DFT results

1. ZnInGaO₄ (indium gallium zinc oxide) in R3m, substitutional Zr impurity at the Zn site, in the growth that favours it most: r2SCAN with HSE06 band edges (remark: further charges may be stable) formation energy with Fermi level in mid gap -1.63 eV